Computed values

Formula	System	Method	Remark	Ground-state Bader charge of Ir [e]	Final-state Bader charge of Ir, including the core-hole charge [e]
bare Ir(111) surface	surface Ir atom (bonded to 9 Ir, and to Cl and Hf of the adsorbate; 0.1 Å above the adsorbate-free surface's top heavy atom) beside the adsorbed product of the step HfCl4 → HfCl3* + Cl*, coverage = 0.98/nm2	r2SCAN on r2SCAN+rVV10 geometries	the product may have lower forms	-0.01	-0.15